First-principles data

DFT-r2SCAN predicts that Si3N4 (P63/m) (β-Si3N4-type structure, in tension along [10-10], other stresses relaxed) has a shortest Si–N bond length at peak stress among bonds present in the unstrained crystal of 1.73 Å and a max. Si-N interatomic distance at max. stress (zero-strain neighbor list) of 2.10 Å. ωB97X-D3(BJ) gives gaseous Si(NMe2)4⁺ (doublet, cation of: tetrakis(dimethylamino)silane) a smallest silicon–nitrogen internuclear separation (central atom to ligand) of 1.688 Å, a longest Si–N distance from the central atom to a ligand of 1.754 Å, a smallest N–Si–N bond angle of 95 ° and a largest N–Si–N bond angle of 122 °.